Simulation summary

Crystal  Case  Method  Remark  Segregation energy from its most stable form, off the lattice sites beside an empty Al site, in bulk Al (negative if bound) [eV]
fluorine at the coincidence-lattice interface of aluminum (111) with the titanium-terminated (111) face of TiN  most compressed Al site substituted (one solute per 0.90 nm²), 13:12 commensurate cells, misorientation 16.1°, TiN strains -1.7% and -1.7%  r2SCAN  not checked against measurements; an idealized interface, with no sites tried inside the TiN; the solute relaxes over 1 Å off that site  -0.30